DFT results

Ag$_{3}$POSe$_{3}$ (Cm) by optB88-vdW => energy of formation -0.3 eV per atom
Al$_{3}$PdRh$_{2}$Hf$_{3}$ (P-62m) by HSE06 (remark: doubtful: it includes the strain energy of another functional's geometry) => energy of formation -1.0 eV per atom